DFT results

- bilayer of GaSe-type GaInS2 (S-In-Ga-S from the bottom) on PtSe2 in AbC CaaC stacking, sites lettered from the bottom, anions in capitals, strained to a common lattice: r²SCAN+rVV10 (remark: not checked against measurements) energy relative to AbC AbbA stacking 71.48 meV per unit cell, interlayer spacing between the facing atomic planes 3.762 Å, electrostatic potential step (vacuum above minus below) 415.3 mV
- a parallel bilayer of GaSe-type AlSe on HfSe2 midway between AbC AbbA and AbC BccB stacking, sites lettered from the bottom, anions in capitals, strained to a common lattice: r²SCAN+rVV10 (remark: not checked against measurements) energy relative to AbC AbbA stacking 18.59 meV per unit cell, interlayer spacing between the facing atomic planes 3.380 Å, electrostatic potential step (vacuum above minus below) 71.0 mV